First-principles data

Compound; Space group; System; Functional; Remark; Result
cubic VZn₃; Pm-3m, No. 221; -; LDA; doubtful: it includes the strain energy of another functional's geometry; ΔEf -0.07 eV atom⁻¹
tetragonal Ta₃AuZn₂; P4/mmm, No. 123; -; HSE06; -; min. optical phonon freq. at Γ (imag. as negative) 73.05 cm^-1
trigonal TaTiN; P31m, No. 157; -; PBEsol+SOC; -; calculated VBM–CBM gap 0.00 eV
tetragonal Cu₃Al₃SiSe₈; P-4, No. 81; -; PET-OMAD-S (machine-learned potential); without LO-TO splitting; maximum zone-center phonon frequency (no LO-TO splitting) 418 cm^-1
TiHfGaAl; Pmmm; -; rMS-RPBEl; -; "density of states within about 0.2 eV of the Fermi energy 0.690 states/eV per atom; Fermi velocity averaged over the Fermi surface 4.589 10⁵ m/s"
orthorhombic La₂PtSn₃; Imm2, No. 44; -; HISS; -; density of states within about 0.2 eV of the Fermi energy 0.414 states/eV per atom
rhombohedral BaSrSe₂O₆; R-3, No. 148; -; HSE06; -; electron band mass 2.01 m_0
tetragonal In₄Sn₂SeS; I-4, No. 82; -; PBEsol; -; calculated VBM–CBM gap 0.00 eV
cubic TiCo₂In; Fm-3m, No. 225; on the lattice of HfCo2In; LDA; -; calculated VBM–CBM gap 0.00 eV
orthorhombic Ru₂Cu₂Zn₃Cd; Fmmm, No. 69; -1% biaxial strain in the (001) plane; r²SCAN; -; min. optical phonon freq. at Γ (imag. as negative) 59.14 cm^-1
NiAs-type SnCu; P63/mmc; -; optB88-vdW; -; min. optical phonon freq. at Γ (imag. as negative) 94.36 cm^-1
trigonal TaVCSe₂; P3m1, No. 156; on the lattice of TaNbCSe2; r2SCAN+rVV10; -; calculated VBM–CBM gap 0.00 eV
tetragonal B₄P₂AsSb; P-4m2, No. 115; -; PET-OMAD-S (machine-learned potential); -; bulk modulus 138 GPa
monoclinic GeSi₃C₆; Cm, No. 8; at 10 GPa; GFN1-xTB (tight binding); doubtful: it relaxed to a cell whose proportions differ from the given one's by over 8%; density of states within about 0.2 eV of the Fermi energy 0.358 states/eV per atom
trigonal TiMoS₃Se; P3m1, No. 156; +0.75% uniaxial strain along [11-20]; LDA; -; density of states within about 0.2 eV of the Fermi energy 0.381 states/eV per atom
cubic Zr₂MoAu; Fm-3m, No. 225; -; MS2; -; "density of states within about 0.2 eV of the Fermi energy 0.792 states/eV per atom; Fermi velocity averaged over the Fermi surface 4.163 10⁵ m/s"